First-principles data

Calculations on single K atom on unsupported 1H-phase WSe2 monolayer with one substitutional O at an upper-face Se site (deposited from above, final relaxed position) with r²SCAN+rVV10 yield an electrons lost by K according to Bader charge analysis of 0.90 e and a closest K–O distance of 2.48 Å.
Calculations on one potassium atom on an unsupported 1H-phase NbS2 monolayer with one sulfur vacancy on the upper side (adsorption minimum, atom coming from beneath the sheet) with rev-vdW-DF2 yield an electrons lost by K according to Bader charge analysis of 0.89 e, a Hirshfeld spin moment of K of 0.00 μB, a total magnetic moment of 0 μB and a closest K–S distance of 3.09 Å.
Calculations on an extra K atom in borosilicate glass with four B to 15 Si (charge +1, mean over cells' lowest sites) with r2SCAN meta-GGA (remark: the glass is a bond-switching model) yield an electrons lost by K according to Bader charge analysis of 0.92 e and a total magnetic moment of 0 μB.
With r²SCAN+rVV10, we obtain for K/h-BN free-standing monolayer with a pentagon-heptagon grain boundary, tilt angle 21.8°, homoelemental B-B bonds (one K atom) (deposited from above, final relaxed position) an electrons lost by K according to Bader charge analysis of 0.66 e, a Hirshfeld spin moment of K of 0.31 μB, a total magnetic moment of 1 μB, a closest K–N distance of 2.93 Å and a closest K–B distance of 3.11 Å.
Calculations on K interstitial in a-ZrSiO4 (defect charge +1, ensemble average over cells) with r2SCAN meta-GGA (remark: a learned potential made the glass) yield a Bader charge of K in the initial state of the migration of 0.89 e, a net spin moment at the initial site of the migration path of 0 μB, a distance between K and the closest neighboring atom in the initial configuration for migration of 2.62 Å and a distortion energy of the amorphous matrix in the initial state of migration of 0.29 eV.
Calculations on K interstitial in a-WN (seeded in the largest open-volume sites and relaxed, site-averaged) with r2SCAN meta-GGA (remark: a learned potential made the glass) yield a K Bader charge in the transition state for the lowest-barrier migration hop of 0.69 e, a V_Bader(K) at the lowest-barrier saddle point of 14.2 Å³, an on-site magnetic moment of potassium at the saddle point of the lowest-activation-energy hop of 0.0 μB and a shortest interatomic distance to K at the saddle point of the minimum-barrier jump of 2.36 Å.